Computed values

DFT-r2SCAN run on LaYScAlO6 (space group R3), +2.4% biaxial strain in the (10-10) plane (remark: doubtful) finished: mean electron mass = 3.63 m_e
DFT-PBE run on TaMo (space group Cmmm) finished: energy of formation = -0.10 eV/atom
DFT-PBEsol run on ordered WGe0.25Si1.75 (space group Amm2, no. 38), at a pressure of 2 GPa finished: volume = 13.4 Å³/atom
PBE+U run on Ag2NiInF7 (space group Imma, no. 74) finished: largest spin moment on one atom = 1.840 μB
DFT (LDA) run on SrCaSn2O6 (space group P4/mmm, no. 123) (remark: doubtful: it includes the strain energy of another functional's geometry) finished: energy of formation = -2.54 eV/atom
PET-OMat-S (machine-learned potential) run on PtTiN2 (space group R-3m, no. 166) finished: volume = 10.6 Å³/atom
DFT-PBEsol run on ordered Hg0.5Zn0.5Se (space group P3m1, no. 156), P3m1 configuration, 38% heteroatomic pairs finished: energy of formation = -0.40 eV/atom
DFT-PBE run on Sb3InSe2Te4, two-dimensional structure, uniaxial strain of +0.75% in the sheet plane, transverse to the shortest primitive vector finished: calculated smallest direct gap = 0.837 eV
DFT (LDA) run on NiTe, sheet finished: density of states within about 0.2 eV of the Fermi level = 0.931 states/eV per atom
MACE-MPA-0+D3(BJ) (machine-learned potential) run on Ga6Al2NP7 (space group Pm, no. 6) finished: shear modulus (Hill average) = 41.81 GPa, Young's modulus (Hill average) = 108.7 GPa, Poisson's ratio (Hill average) = 0.299, Vickers hardness (empirical estimate) = 6.314 GPa, longitudinal speed of sound in a polycrystal = 6.156 km/s, transverse speed of sound in a polycrystal = 3.295 km/s
DFT-PBEsol run on NaGa4 (space group I4/mmm, no. 139), uniaxial strain ε = +1% along [001] (remark: without LO-TO splitting) finished: top optical phonon = 242 cm-1
DFT-PBEsol run on Ti2W3CN4 (space group P3m1, no. 156), (0001) biaxial strain, ε = -0.5% finished: volume = 9.8 Å³/atom
HSE06@PBE run on ordered Zn0.25Cd0.75S (space group Cm, no. 8), uniaxial strain ε = +3% along [001] finished: calculated smallest direct gap = 2.205 eV
PET-OMat-S (machine-learned potential) run on ordered IrGe0.25Si0.75 (space group Pm, no. 6) finished: bulk modulus = 198 GPa
RPBE run on TiIr3O8 (space group Cmmm), +2% uniaxial strain along [001] finished: density of states within about 0.4 eV of the Fermi level = 0.415 states/eV per atom
PET-OMat-S (machine-learned potential) run on SnSi2C3 (space group Cm), -1.5% biaxial strain in the (001) plane finished: energy relative to the unstrained cell = 7.659 meV/atom, mean in-plane stress, positive in tension = -6.801 GPa
HSE06@PBE run on ordered Sn0.5Si0.5Se2 (space group C2, no. 5), (001) biaxial strain, ε = -0.5% finished: calculated smallest direct gap = 1.798 eV
DFT-PBE run on HfMoN2 (space group Imm2, no. 44), uniaxial strain ε = -1% along [100] finished: longest distance from N to its first shell of neighbours = 2.285 Å, mean transverse strain = 0.229 %
DFT-PBEsol run on CrMn2Ni3P3 (space group Amm2), -1% biaxial strain in the (010) plane finished: net moment = 0.77 μB/atom
DFT (LDA) run on Ag2ZnGeS4 (space group I-4), -1.5% biaxial strain in the (001) plane finished: strain normal to the (001) plane = 2.226 %
DFT (LDA) run on Pd2GeSi (space group Pmn21) finished: density of states within about 0.2 eV of the Fermi level = 0.251 states/eV per atom
DFT-PBE run on Ru3Co (space group Pmm2, no. 25) finished: net moment = 0.10 μB/atom
DFT-r2SCAN run on ZnSiN2 (space group R3m, no. 160), at a pressure of 15 GPa finished: mean electron mass = 0.44 m_e
GFN1-xTB (tight binding) run on 21R-SiC, +1.5% [0001] uniaxial strain, lateral dimensions fixed finished: calculated band gap = 2.16 eV; vs expt.: unstrained SiC (21R, R3m): band gap = 2.86 eV (exciton energy gap, at 4.2 or 6 K)